At the LAK ΔSCF on r2SCAN geometries level, an O atom (neighbours Zn at 2.09 Å (which has 5 O), In at 2.14 Å (5 O), In at 2.15 Å (4 O), In at 2.15 Å (5 O); 2.48 Å from the defect) at an O vacancy holding two H (charge 0; as two H on metals; the missing O was bonded to 3 In and 1 Zn; nearest metals Zn at 1.9 Å, In at 2.2 Å, In at 2.2 Å, In at 2.3 Å and Zn at 3.0 Å) in amorphous InGaZnO4 (remark: not checked against measurements; a learned potential made the glass) shows an O 1s core-level binding energy shift relative to the O average in the defect-free film of 0.20 eV.